DFT results

Compound  System  Theory  Remark  Result
otherwise H-saturated Si(001)(2×1) containing rebonded SB steps  reaction Cl* + H* → HCl(g) (recombinative desorption) at the two atoms of the upper terrace's last dimer (Si-Cl and Si-H), 4.73 nm² surface cell  r2SCAN+rVV10  a bare dimer is flat rather than buckled in some state  zero-point correction to the activation barrier -0.06 eV; zero-point vibrational contribution to the energy of reaction to the separated products -0.08 eV
α-cristobalite SiO2(101) with 4.9 single silanols per nm²  reaction Hf-O-H* + HfCl4 → Hf-O-HfCl3* + HCl (next cycle's ligand exchange; following O-H* + HfCl4 → O-HfCl3* + HCl and then O-HfCl3* + H2O → O-HfCl2(OH)* + HCl and then O-HfCl2(OH)* + H2O → O-HfCl(OH)2* + HCl and then O-HfCl(OH)2* + H2O → O-Hf(OH)3* + HCl; the grafted Hf is bonded to one O and one OH of the surface), 1.63 nm² cell  r2SCAN+rVV10  -  zero-point vibrational contribution to the activation energy out of the adsorbed precursor state -0.12 eV; zero-point energy correction to the transition-state energy relative to the separated reactants -0.09 eV; ΔE_ZPE of adsorption, prior to reaction 0.04 eV; ΔZPE of reaction (separated reactants → separated products) -0.11 eV